Formula, Symmetry, System, Functional, Result
magnesium cadmium telluride Mg2CdTe3, Cc, (0 1 0) surface plane, DFT (r2SCAN), surface energy 0.33 J/m2
B1 Br1 N2 Sr2, R-3m, -, hybrid DFT (HSE06), computed bandgap energy 3.54 eV